DFT results

A neutral selenium-site vacancy (VSe) in K₅CoSeO₂ (space group P4/mmm) (36-atom host supercell, chemical potentials taken from the elemental phases) was studied in DFT (r2SCAN), where its defect formation enthalpy ΔHf equals 4.57 eV.
Within DFT-PBEsol, the (001) surface of cotunnite-type MnF2 (space group Pnma) (10.3 Å film) (remark: not the ground state) is found to have a net magnetic moment μ of 1.67 μB/atom.
Within DFT (r2SCAN), the (001) surface plane of In-Ga-Bi compound In₈GaBi₂ (space group Immm) (8.1-Å-thick slab) is found to have an avg. NN distance rNN of 3.128 angstrom, a slab thickness between the outermost nuclei of 6.934 angstrom and a minimum atomic pair distance r_min of 2.979 angstrom.
Within r2SCAN+rVV10, an ultrathin sheet of iron tantalum sulfide (FeTa₂S₆) (space group C2/m) (2 ML) is found to have a net magnetic moment μ of 0.28 μB/atom.
Within DFT (r2SCAN), substitutional cobalt on the calcium site (CoCa) in fluorite CaF₂ (1 of 8 replaced) is found to have a total magnetic moment per cell of 3 μB and a largest local magnetic moment (spin contribution) of 2.790 μB.
Neutral interstitial cesium (Csᵢ) in cesium titanium antimonide (Cs₂TiSb₂) (space group Ibam) (30-atom host supercell, chemical potentials taken from the elemental phases) was studied in hybrid DFT (HSE06) (remark: doubtful: it includes the strain energy of another functional's geometry), where its defect formation enthalpy ΔHf equals 0.05 eV.
Within DFT-PBEsol, the Ca-Pt-In compound CaPt₂In (space group P6₃/mmc) is found to have a DOS near EF (about ±0.4 eV) of 0.408 states/eV per atom.
N substituting for S (site 1 of 4) in ZrWMo2S8 (space group P-6m2) (1 in 24) was studied in r2SCAN+D3(BJ), where its length of lattice vector a equals 3.249 angstrom, its c-axis length equals 24.62 angstrom, its avg. dopant–NN distance (3 neighbors) equals 2.013 angstrom and its change in cell volume per atom equals -0.817 %.
Within DFT-PBEsol, substitutional lutetium on the tin site (LuSn) in romarchite (SnO) (1 of 16 replaced) (remark: doubtful: it includes the strain energy of another functional's geometry) is found to have an energy of substitution of -3.16 eV.
Within r2SCAN+D3(BJ), a neutral rhodium-site vacancy (VRh) (site 1 of 2) in Ta-Rh compound Ta₂Rh₃ (space group Fdd2) (30-atom supercell, Rh-rich conditions) is found to have a defect formation enthalpy ΔHf of 2.52 eV.
Within MACE-MPA-0+D3(BJ) (machine-learned potential), substitutional phosphorus on the sulfur site (PS) (6-fold site) in Bi₃TeS₂ (space group P3̄m1) (1 of 12 replaced) is found to have an energy of substitution of 1.28 eV.
Within DFT-PBEsol, the (010) surface plane of titanium molybdenum niobium carbide (TiMo₂NbC₄) (space group C2/m) (4.6-Å-thick slab) is found to have a γ_surf of 3.25 J/m2.
Substitutional silver on the ruthenium site (AgRu) (next to 11 Cu and 1 Ru) in Ru-Cu compound Ru₃Cu₈ (space group C2/m) (1 of 9 replaced) was studied in r2SCAN+SOC, where its DOS near EF (about ±0.4 eV) equals 0.913 states/eV per atom.
Within DFT (r2SCAN), a neutral vanadium-on-silicon antisite (6-fold site) in tantalum vanadium silicide (TaVSi) (space group P6̄2m) (27-atom host supercell, chemical potentials taken from the elemental phases) is found to have a defect formation enthalpy ΔHf of 2.57 eV.
A neutral aluminum-site vacancy (VAl) in Hf-Mn-Al compound HfMn₄Al (space group F4̄3m) (24-atom host supercell, chemical potentials taken from the elemental phases) was studied in mBEEF (remark: doubtful: it includes the strain energy of another functional's geometry), where its defect formation enthalpy ΔHf equals 4.45 eV.
the Y-Pt-Pd-In compound YPtPdIn (space group F4̄3m) was studied in DFT (r2SCAN), where its DOS near EF (about ±0.4 eV) equals 0.464 states/eV per atom.
Within DFT (LDA), titanium nickel germanide (TiNi₆Ge₆) (space group P6/mmm) is found to have a net magnetic moment μ of 0.01 μB/atom.
Within DFT (r2SCAN), In substituting for Ga in ScCu9Ga2 (space group R-3m) (1 in 8) is found to have a DOS near EF (about ±0.4 eV) of 0.457 states/eV per atom.
SrNbNO₂ (space group P4mm) was studied in hybrid DFT (HSE06), where its theoretical largest gap near EF equals 3.001 eV and its theoretical energy of the lowest unoccupied state relative to the highest occupied state equals 3.001 eV. Experiment gives SrNbNO2 (phase not stated) a band gap of 1.8 eV.
A neutral lithium-on-germanium antisite (LiGe) in Li₂CoGeS₄ (space group Pc) (supercell of 32 atoms) was studied in hybrid DFT (HSE06) (remark: doubtful), where its theoretical largest gap near EF equals 0.691 eV.
The (100) surface of UCoAs2 (space group P4/nmm) (7.8 Å film) was studied in DFT (r2SCAN), where its net magnetic moment μ equals 0.49 μB/atom.
Mn4CrSe8 (space group R-3m) was studied in DFT (r2SCAN), where its DOS near EF (about ±0.4 eV) equals 0.306 states/eV per atom, its DOS spin polarization near EF equals 95.39 % and its largest local magnetic moment (spin contribution) equals 4.354 μB.
radium cadmium arsenide (RaCd₂As₂) (space group P3̄m1) was studied in hybrid DFT (HSE06), where its volume equals 28.8 Å³/atom.
Within DFT-PBEsol, the (110) surface plane of copper indium sulfide (CuInS₂) (space group Pnma) (9.2-Å-thick slab) is found to have an ionisation energy of 5.60 eV. Experimentally, CuInS2 (I-42d) has an ionisation energy of 5.05 eV.